Calculated properties

An oxygen divacancy (VO–VO) in cubic yttrium oxide [No. 206] (charge 0) was studied in r2SCAN meta-GGA (remark: leaves out electrons in basins with no nucleus), where its Bader charge of Y (one atom 1.7 Å from the defect's centre) equals 1.68 e, its Bader charge of Y (mean over 2 atoms 3.0 Å from the defect's centre, the lower in value of 2 sorts there) equals 1.91 e, its Bader charge of Y (mean over 2 atoms 3.0 Å from the defect's centre, the higher in value of 2 sorts there) equals 2.03 e, its Bader charge of O (one atom 3.3 Å from the defect's centre) equals -1.47 e, its Bader charge of O (mean over 4 atoms 3.5 Å from the defect's centre) equals -1.48 e and its Bader charge of Y (mean over 2 atoms 3.8 Å from the defect's centre) equals 2.04 e.